InAlS3 (space group P31c) / r2SCAN+rVV10 / formation energy: -0.98 eV per atom
monoclinic La5Al3Ti3O18 (space group C2/m, #12) / DFT-HSE06 / formation energy: -3.42 eV per atom